Crystal & Space group & Theory & Result \\
\hline
Li2Sb & P-62c & r2SCAN & ε″ (interband, 3 eV) 4.9; ε″ (interband, 5 eV) 8.6 \\
Mg2TiPd8 & C2/m & r2SCAN & ε″ (interband, 0.5 eV) 66; ε″ (interband, 0.75 eV) 51; ε″ (interband, 1 eV) 46; ε″ (interband, 1.25 eV) 40; ε″ (interband, 1.5 eV) 38; ε″ (interband, 2 eV) 31 \\
ScTiNi & Pnma & r2SCAN & ε″ (interband, 3 eV) 17; ε″ (interband, 5 eV) 6.6 \\
Ba2Mg17 & R-3m & r2SCAN & ε″ (interband, 3 eV) 4.8; ε″ (interband, 5 eV) 1.1 \\
Ni3GeS & Pmc21 & r2SCAN & ε″ (interband, 0.5 eV) 56; ε″ (interband, 0.75 eV) 43; ε″ (interband, 1 eV) 37; ε″ (interband, 1.25 eV) 27; ε″ (interband, 1.5 eV) 26; ε″ (interband, 2 eV) 19 \\
Li2PdGa & F-43m & r2SCAN & ε″ (interband, 3 eV) 4.3; ε″ (interband, 5 eV) 6.2 \\
PrPt & Cmcm & r2SCAN & ε″ (interband, 3 eV) 14; ε″ (interband, 5 eV) 7.9 \\
Ti3IrSe6 & R-3 & r2SCAN & ε″ (interband, 3 eV) 9.4; ε″ (interband, 5 eV) 8.4 \\
Ba2LaF8 & Immm & r2SCAN & ε″ (interband, 3 eV) 0.00; ε″ (interband, 5 eV) 0.00 \\
La4YS4 & I4/m & r2SCAN+rVV10 & ε″ (interband, 3 eV) 4.6; ε″ (interband, 5 eV) 3.3 \\
Ni2InO4 & Fd-3m & r2SCAN+U & ε″ (interband, 3 eV) 0.52; ε″ (interband, 5 eV) 3.7 \\
La2CuGa & Pmmn & r2SCAN & ε″ (interband, 3 eV) 13; ε″ (interband, 5 eV) 7.6 \\
Y2IrCuGa4 & Amm2 & r2SCAN & ε″ (interband, 0.5 eV) 43; ε″ (interband, 0.75 eV) 29; ε″ (interband, 1 eV) 25; ε″ (interband, 1.25 eV) 28; ε″ (interband, 1.5 eV) 23; ε″ (interband, 2 eV) 21 \\
LaNi9Si2 & I4_1/amd & r2SCAN & ε″ (interband, 0.5 eV) 82; ε″ (interband, 0.75 eV) 73; ε″ (interband, 1 eV) 59; ε″ (interband, 1.25 eV) 46; ε″ (interband, 1.5 eV) 38; ε″ (interband, 2 eV) 23 \\
Sc3Rh2Zn & P4/mmm & r2SCAN & ε″ (interband, 0.5 eV) 55; ε″ (interband, 0.75 eV) 23; ε″ (interband, 1 eV) 30; ε″ (interband, 1.25 eV) 27; ε″ (interband, 1.5 eV) 18; ε″ (interband, 2 eV) 12 \\
CaPb & P4/mmm & r2SCAN & ε″ (interband, 0.5 eV) 23; ε″ (interband, 0.75 eV) 19; ε″ (interband, 1 eV) 17; ε″ (interband, 1.25 eV) 11; ε″ (interband, 1.5 eV) 8.9; ε″ (interband, 2 eV) 6.5 \\
Hf2Zr3N4 & P-3m1 & r2SCAN & ε″ (interband, 0.5 eV) 93; ε″ (interband, 0.75 eV) 68; ε″ (interband, 1 eV) 43; ε″ (interband, 1.25 eV) 22; ε″ (interband, 1.5 eV) 17; ε″ (interband, 2 eV) 8.8 \\
Sr2CaLaIr & P4/mmm & r2SCAN & ε″ (interband, 0.5 eV) 31; ε″ (interband, 0.75 eV) 34; ε″ (interband, 1 eV) 28; ε″ (interband, 1.25 eV) 19; ε″ (interband, 1.5 eV) 16; ε″ (interband, 2 eV) 11 \\
Zr8Rh & I4/mmm & r2SCAN & ε″ (interband, 0.5 eV) 108; ε″ (interband, 0.75 eV) 76; ε″ (interband, 1 eV) 51; ε″ (interband, 1.25 eV) 30; ε″ (interband, 1.5 eV) 24; ε″ (interband, 2 eV) 15 \\
Rh2InSi2 & I4/mmm & r2SCAN & ε″ (interband, 0.5 eV) 37; ε″ (interband, 0.75 eV) 29; ε″ (interband, 1 eV) 21; ε″ (interband, 1.25 eV) 12; ε″ (interband, 1.5 eV) 11; ε″ (interband, 2 eV) 11 \\
In7Ga & Fm-3m & r2SCAN & ε″ (interband, 3 eV) 4.4; ε″ (interband, 5 eV) 0.92 \\
ScZrIrZn & F-43m & r2SCAN & ε″ (interband, 3 eV) 12; ε″ (interband, 5 eV) 13 \\
Zr4ZnIn & C2/m & r2SCAN & ε″ (interband, 3 eV) 19; ε″ (interband, 5 eV) 7.6 \\
Nb2PtAl & P4/mmm & r2SCAN & ε″ (interband, 3 eV) 11; ε″ (interband, 5 eV) 9.0 \\
Y3ScGe2C & Immm & r2SCAN & ε″ (interband, 3 eV) 9.6; ε″ (interband, 5 eV) 7.8 \\
CaLa2As3 & P-3m1 & r2SCAN+rVV10 & ε″ (interband, 3 eV) 6.0; ε″ (interband, 5 eV) 7.4 \\
Nb4C3 & R3m & r2SCAN & ε″ (interband, 0.5 eV) 80; ε″ (interband, 0.75 eV) 51; ε″ (interband, 1 eV) 39; ε″ (interband, 1.25 eV) 36; ε″ (interband, 1.5 eV) 36; ε″ (interband, 2 eV) 23 \\
Ba4Pd2Au & I-42d & r2SCAN & ε″ (interband, 3 eV) 8.6; ε″ (interband, 5 eV) 4.2 \\
HfZrIr & Pnma & r2SCAN & ε″ (interband, 0.5 eV) 42; ε″ (interband, 0.75 eV) 30; ε″ (interband, 1 eV) 26; ε″ (interband, 1.25 eV) 26; ε″ (interband, 1.5 eV) 24; ε″ (interband, 2 eV) 19 \\
Pd6Au5Al & Immm & r2SCAN & ε″ (interband, 3 eV) 9.7; ε″ (interband, 5 eV) 4.9 \\
Pd4Cu5Al & P-1 & r2SCAN & ε″ (interband, 3 eV) 9.4; ε″ (interband, 5 eV) 5.1 \\
In4Sn4Bi & I4/mmm & r2SCAN & ε″ (interband, 3 eV) 7.7; ε″ (interband, 5 eV) 1.5 \\